## La₃Al₂Si₄ (C2/m, monoclinic)
r²SCAN results
mean La Bader volume: 23.4 Å3
mean Al Bader volume: 13.0 Å3
mean Si Bader volume: 26.8 Å3

## YPt₈ (I4/mmm, tetragonal)
r²SCAN results
mean Y Bader volume: 11.7 Å3
mean Pt Bader volume: 16.7 Å3

## C₂₄H₁₂Cl₄N₄O₂S₈ (P1̄, triclinic)
r²SCAN+rVV10 results
mean C Bader volume: 9.6 Å3
mean H Bader volume: 5.3 Å3
mean O Bader volume: 15.2 Å3
mean N Bader volume: 14.6 Å3
mean S Bader volume: 22.8 Å3
mean Cl Bader volume: 27.7 Å3

## C₁₇H₁₅BrN₂O₃ (P1̄, triclinic)
r²SCAN+rVV10 results
mean C Bader volume: 9.6 Å3
mean H Bader volume: 6.2 Å3
mean O Bader volume: 15.7 Å3
mean N Bader volume: 12.1 Å3
mean Br Bader volume: 38.5 Å3